Calculated properties

According to r2SCAN, Ba4In3Ga [Pmm2] has a nearest-neighbour In–Ga distance of 3.03 Å, a closest In–In contact distance of 3.07 Å, a nearest-neighbour Ba–Ga distance of 3.58 Å and a nearest-neighbour Ba–In distance of 3.59 Å.

At the r2SCAN+rVV10 level, Ag<sub>3</sub>BrS<sub>3</sub>Te [R3m, No. 160] shows a nearest-neighbour Te–S distance of 2.39 Å, a nearest-neighbour Ag–S distance of 2.52 Å and a nearest-neighbour Ag–Br distance of 2.77 Å.

At the r2SCAN level, CaCu4P3 [P4/mmm] shows a closest P–P contact distance of 2.24 Å, a nearest-neighbour Cu–P distance of 2.36 Å and a nearest-neighbour Ca–P distance of 3.03 Å.

According to r2SCAN+rVV10, C<sub>16</sub>H<sub>12</sub>BrFO<sub>2</sub>S [P-1, No. 2] has a nearest-neighbour C–H distance of 1.08 Å, a nearest-neighbour C–F distance of 1.35 Å, a closest C–C contact distance of 1.36 Å, a nearest-neighbour C–O distance of 1.37 Å, a nearest-neighbour O–S distance of 1.50 Å and a nearest-neighbour C–Br distance of 1.91 Å.

According to r2SCAN+rVV10, CuHfKSTe<sub>2</sub> [Cmcm, No. 63] has a nearest-neighbour Cu–S distance of 2.33 Å, a nearest-neighbour Cu–Te distance of 2.57 Å, a nearest-neighbour Hf–S distance of 2.64 Å and a nearest-neighbour K–S distance of 3.32 Å.

At the r2SCAN level, Ca2Cu3Al9 [C2/c] shows a nearest-neighbour Cu–Al distance of 2.55 Å and a nearest-neighbour Ca–Al distance of 3.05 Å.

At the r2SCAN+U level, Cl<sub>7</sub>Np<sub>2</sub>Tl [C2/m, No. 12] shows a nearest-neighbour Np–Cl distance of 2.75 Å and a nearest-neighbour Tl–Cl distance of 3.23 Å.

According to r2SCAN, CuIrY<sub>2</sub> [P2<sub>1</sub>/m, No. 11] has a nearest-neighbour Ir–Cu distance of 2.63 Å and a nearest-neighbour Y–Ir distance of 2.90 Å.

At the r2SCAN level, Nb<sub>4</sub>W<sub>5</sub> [I4/mmm, No. 139] shows a nearest-neighbour Nb–W distance of 2.76 Å and a closest W–W contact distance of 2.78 Å.

According to r2SCAN, Ag7Au [Fm-3m] has a closest Ag–Ag contact distance of 2.90 Å and a nearest-neighbour Ag–Au distance of 2.90 Å.

At the r2SCAN+rVV10 level, Br<sub>4</sub>CsI [C2/c, No. 15] shows a nearest-neighbour I–Br distance of 2.69 Å and a nearest-neighbour Cs–Br distance of 3.65 Å.

At the r2SCAN level, Sr2Au4GaGe3 [P-4m2] shows a nearest-neighbour Au–Ge distance of 2.55 Å, a nearest-neighbour Au–Ga distance of 2.63 Å and a nearest-neighbour Sr–Ge distance of 3.39 Å.

At the r2SCAN level, Ba<sub>2</sub>ScCmO<sub>6</sub> [Fm-3m, No. 225] shows a nearest-neighbour Sc–O distance of 2.10 Å, a shortest Cm–O bond length of 2.14 Å and a nearest-neighbour Ba–O distance of 3.00 Å.

At the r2SCAN level, LuO<sub>6</sub>SbSn [P312, No. 149] shows a nearest-neighbour Sb–O distance of 1.99 Å, a nearest-neighbour Sn–O distance of 2.06 Å and a nearest-neighbour Lu–O distance of 2.26 Å.

According to r2SCAN+rVV10, Ac<sub>2</sub>PrRb<sub>3</sub>Se<sub>6</sub> [C2/m, No. 12] has a nearest-neighbour Pr–Se distance of 3.01 Å, a nearest-neighbour Ac–Se distance of 3.10 Å and a nearest-neighbour Rb–Se distance of 3.44 Å.

At the r2SCAN+U level, SrPu3V4O16 [P-4m2] shows a nearest-neighbour V–O distance of 1.69 Å, a nearest-neighbour Pu–O distance of 2.36 Å and a nearest-neighbour Sr–O distance of 2.45 Å.

According to r2SCAN+rVV10, BGGS [C2/c, No. 15] has a nearest-neighbour Ge–S distance of 2.22 Å, a nearest-neighbour Ga–S distance of 2.24 Å and a nearest-neighbour Ba–S distance of 3.18 Å.

According to r2SCAN, BaCa2IrO5 [Immm] has a nearest-neighbour Ir–O distance of 1.90 Å, a nearest-neighbour Ca–O distance of 2.29 Å and a nearest-neighbour Ba–O distance of 2.89 Å.

According to r2SCAN, NaLaTc2O8 [I-4] has a nearest-neighbour Tc–O distance of 1.77 Å, a nearest-neighbour La–O distance of 2.49 Å and a nearest-neighbour Na–O distance of 2.52 Å.

According to r2SCAN+rVV10, Na<sub>3</sub>NpSe<sub>6</sub>Sn<sub>2</sub> [C2/m, No. 12] has a nearest-neighbour Np–Se distance of 2.82 Å, a nearest-neighbour Sn–Se distance of 2.91 Å and a nearest-neighbour Na–Se distance of 2.99 Å.

At the r2SCAN level, AuEu<sub>2</sub>In<sub>4</sub>Pd [Amm2, No. 38] shows a nearest-neighbour Pd–In distance of 2.79 Å, a nearest-neighbour Au–In distance of 2.83 Å, a nearest-neighbour Eu–Pd distance of 3.07 Å and a nearest-neighbour Eu–Au distance of 3.12 Å.

According to r2SCAN+rVV10, Bi<sub>2</sub>CuS<sub>5</sub>Ti [Cmc2<sub>1</sub>, No. 36] has a nearest-neighbour Cu–S distance of 2.25 Å, a nearest-neighbour Ti–S distance of 2.32 Å and a nearest-neighbour Bi–S distance of 2.67 Å.

At the r2SCAN level, AgPt<sub>6</sub>Ta [P4/mmm, No. 123] shows a closest Pt–Pt contact distance of 2.75 Å, a nearest-neighbour Ta–Pt distance of 2.75 Å and a nearest-neighbour Pt–Ag distance of 2.82 Å.

At the r2SCAN level, Ta5Mo [C2/m] shows a nearest-neighbour Ta–Mo distance of 2.76 Å and a closest Ta–Ta contact distance of 2.83 Å.